| formula | space group | case | experimental value | method | remark | result |
|---|---|---|---|---|---|---|
| Hg₄STe₃ | P3m1, no. 156 | - | - | CAM-B3LYP | doubtful | calculated smallest direct gap 0.986 eV |
| SrPdO₃ (strontium palladium oxide) | P6₃/mmc, no. 194 | - | - | hybrid DFT (HSE06) | - | calculated smallest direct gap 3.527 eV |
| rhombohedral LaAlO₃ | - | applied [0001]–[112̄0] shear of +4.5% | unstrained LaAlO3 (perovskite, R-3c): band gap 5.6 eV | DFT (PBEsol) | - | calculated smallest direct gap 3.488 eV |
| W3MoO12 | I4mm | - | - | GW (G0W0@r2SCAN) | - | calculated smallest direct gap 1.093 eV; median energy of the optical transitions 5.368 eV |
| BeSe | P63/mmc | at 4 GPa | BeSe (zincblende, F-43m) at ambient pressure: smallest direct gap 5.5 eV (direct gap at zone centre) | evGW0@r2SCAN | - | calculated smallest direct gap 3.584 eV |
| Br | Cmce, no. 64 | under 1 GPa pressure | - | DFT-LDA | - | calculated smallest direct gap 1.289 eV |
| C₈H₁₀ClN₃O | P1̄, no. 2 | under 0.5 GPa pressure | - | DFT-LDA | - | calculated smallest direct gap 2.742 eV |
| ScAgSe₂ (scandium silver selenide) | P3m1, no. 156 | - | - | sX-LDA | - | calculated smallest direct gap 2.304 eV |
| In₂Al₂BP₅ | Cm, no. 8 | -2.4% (010) biaxial strain | - | GW (G0W0@r2SCAN) | - | calculated smallest direct gap 1.507 eV |
| HgPtF₆ (mercury platinum fluoride) | R3̄, no. 148 | - | - | hybrid DFT (HSE06) | - | calculated smallest direct gap 3.847 eV; median energy of the optical transitions 8.575 eV |
| C8H2I4O4 | C2/m | - | - | HSEsol | - | calculated smallest direct gap 3.332 eV |
| C₂₂H₂₄S₂ | P1̄, no. 2 | under 3 GPa pressure | - | SCC-DFTB+LJ (tight binding) | - | calculated smallest direct gap 2.728 eV |